Calculated properties

Crystal & Space group & System & Method & Remark & Result \\
\hline
TiAl & #123 & freestanding 1.85 nm thick membrane with (111) surface orientation, made, orientations relative to the four-atom cell axes, thickness of 8 atomic planes, conduction along [11$\bar{2}$] at 300 K & RPBE on rescaled r²SCAN geometries & not checked against measurements; a lower magnetic state may have been missed; functionals differ widely on its moments & ballistic-limit G/W 11.3 G₀/nm; ballistic conductance per unit area 0.469 ×10¹⁵ S/m²; ratio of ballistic conductance per cross-sectional area to that of the bulk 0.588; conductivity relative to bulk at the same constant relaxation time 0.394; relative contribution of the majority spin channel to the total ballistic conductance 56 % \\
Y$_{2}$Si$_{2}$O$_{7}$ in non-crystalline form & - & one triplet O2 molecule, at one cell's bottleneck, in a ring of 2 Y, 3 Si and 5 O atoms, centred 1.61 Å from the nearest atom of the undisturbed glass, closest contact O to O 2.32 Å & rev-vdW-DF2 on r²SCAN+rVV10 geometries & not checked against measurements; a learned potential made the glass; bonds of the glass change; the search can miss sites where the gas takes an electron or reacts; a lower path may be missing & percolation barrier for permeation through the glass, measured from the free gas 3.08 eV; activation energy for diffusion, from the most stable site to the top of the easiest path through the glass 2.92 eV \\
InGaZnO$_{4}$ in non-crystalline form & - & reaction Zn-O + H2S → Zn-SH + H-O of one molecule with one Zn-O bond, one typical bond of length 1.92 Å, attacked Zn linked to 4 O, leaving O linked to 1 Ga, 1 Zn and 1 In making 110° and 113° with the bond & rev-vdW-DF2 on r²SCAN+rVV10 geometries & the same calculation in r2SCAN+rVV10 missed its lab check on reaction energies; a learned potential made the glass; other bonds change too; the search is unsure in glasses with a metal & net reaction energy E$_{rxn}$ (reference: molecule in vacuum and empty glass matrix, negative values favorable) 1.32 eV \\
zinc-blende ZnSe & #216 & Sb-on-Se substitution (SbSe), -1 charge state, excluding phonon scattering by free carriers & PBEsol (partly with r²SCAN force constants) + T-matrix and Boltzmann transport & the same calculation in r2SCAN missed its lab check on dopants that give free carriers; the defect's scattering is probably a little low; the change in the bonds probably reaches beyond the atoms calculated & κ$_{ph}$ (T = 300 K, n$_{def}$ = 1 × 10¹⁷ cm⁻³) 18.2 W m-1 K-1; κ$_{ph}$ (T = 300 K, n$_{def}$ = 1 × 10¹⁸ cm⁻³) 18.1 W m-1 K-1; κ$_{L}$ at room temperature with 1 × 10¹⁹ defects/cm³ 17.8 W m-1 K-1; lattice heat conductivity for 1 × 10²⁰ defects per cubic centimetre at room temperature 15.6 W m-1 K-1; lattice thermal conductivity (LTC) with 1 × 10^21 defects/cm^3 at room temperature 9.66 W m-1 K-1 \\
amorphous Si$_{3}$N$_{4}$ with NH$_{2}$ and NH surface densities of 4.3 and 4.3 nm⁻² & - & etch step (*N)SiF3 + HCl(g) → *NH + SiClF3(g) (HCl breaking the last Si-N back bond; once the site has reacted with 2 HF; the site also has a dative bond to *NH2), scission of the 1.73 Å bond at five-coordinate Si, initially bound to F (1.61, 1.61, 1.63 Å) and N (1.73, 2.15 Å), 1.16 nm² cell & HSE06-D3(BJ)//r²SCAN+rVV10 & one patch of a glass that a learned potential made; one site of one small amorphous model; the surface is metastable, as it has a lower form & theoretical E$_{g}$ of the thin slab before reaction, surface states included 4.64 eV; highest occupied level of the slab relative to the vacuum level before reaction -5.59 eV; lowest unoccupied level of the slab relative to the vacuum level before reaction -0.95 eV \\
Ta2AlC & P63/mmc & Sb migration by the vacancy mechanism, on Al's site, paired with a vacancy of Al & RPBE on r²SCAN geometries & the same calculation in r2SCAN missed its lab check & diffusion activation energy at constant vacancy concentration 0.25 eV \\
diamond-cubic Ge & #227 & substitutional C neighboring substitutional N (CGe–NGe), at the measured lattice, charge -3, C1 symmetry, local vibrational mode: the 4th highest of 5 & r²SCAN & - & harmonic wavenumber shift Δν for ¹⁵N-for-¹⁴N substitution at the defect's nitrogen atom -1.9 cm-1; harmonic vibrational frequency shift on substituting ¹³C for the defect's ¹²C -13.3 cm-1 \\
Ru-site Li in amorphous Ru$_{70}$Ta$_{30}$ & - & sample mean, one value per site & r²SCAN & not checked against measurements; a learned potential made the glass & substitution energy relative to bulk Li and bulk Ru 0.56 eV \\
bare Ru(0001) & - & surface Ru atom (bonded to 9 Ru, and to Ru of the adsorbate; level with the adsorbate-free surface's top heavy atom; one of 3 alike) beside the adsorbed product of the step Ru(EtCp)2 → Ru(EtCp)* + EtCp*, coverage 0.99 per nm² & r²SCAN on r²SCAN+rVV10 geometries & the product may have lower forms & net Bader charge of the ruthenium atom in the ground state -0.03 e; final-state Bader charge of Ru, including the core-hole charge -0.33 e \\
polar o-phase (Pca21) HfO$_{2}$ (010) film with 6 layers of metal ions and vacuum on both sides & - & bulk P along [001], 1 surface oxygen per face per 26 Å² cell replaced, each by 2 chlorine atoms & PBEsol on r²SCAN+rVV10 geometries & not checked against measurements; the bare film is only metastable & surface reaction energy for HCl on the bare film, per O swapped for 2 Cl with H$_{2}$O eliminated (negative if downhill) -1.369 eV \\
Cl-decorated regular Si-Si bond near the Si(001)/nitrided SiO$_{2}$ interface & - & 1.2 Å from interface 1 on the Si side & HSE & one site in one model; the defect moves or rebonds away from this site; this method missed its lab check & one third of the trace of the 29Si hyperfine tensor A, atom with the most spin, charge state 0 -181.8 MHz \\
bare β-Mo2N(001) & - & ordered monolayer of the amine C18H39N (R-NH2 → RNH2*, R = octadecyl), 3.69 molecules per nm², 2 per cell & rev-vdW-DF2 & this kind of calculation missed its lab check; r2SCAN+rVV10's magnetism here may be an artefact; such changes were mostly too negative & work function shift ΔΦ on coating -2.08 eV \\